Simulation summary

| Formula | Space group | System | Method | Nearest-neighbor Mn–O distance (3 O atoms) [angstrom] | Longitudinal force constant Φ_L(Mn–O) for the 3 O atoms nearest to Mn [eV/Å²] | Manganese–oxygen separation for the 4th to 6th closest neighbouring oxygen atoms [angstrom] | Radial spring constant between manganese and the 4th to 6th closest oxygen atoms [eV/Å²] |
|---|---|---|---|---|---|---|---|
| ZnInGaO₄ | No. 160 | Mn_In center, ordered model, charge +1, 3 unpaired electrons | r²SCAN | 1.96 | 4.0 | 1.97 | 3.3 |